DFT results

Ge3BiGaTe6 (Cm, #8), neutral V(Te) (site 5 of 6), calculated in a cell of 33 atoms by DFT (LDA) => density of states N(E) averaged over approximately EF ± 0.4 eV 0.350 states/eV per atom